dissociation of Al(CH$_3$CH(CH$_2$)CH$_3$)3F* into Al(CH$_3$CH(CH$_2$)CH$_3$)3* and F* on Al/Rh-terminated RhAl(110) | harmonic transition-state theory on RPBE//rev-vdW-DF2 | log10(k$_f$/s⁻¹) at 200 °C: -1.6 | log10(k$_f$/s⁻¹) at 300 °C: 0.9 | log10(k$_f$/s⁻¹) at 400 °C: 2.6 | log10 k$_b$ (s⁻¹ per site, unit coverages) at 300 °C: 5.0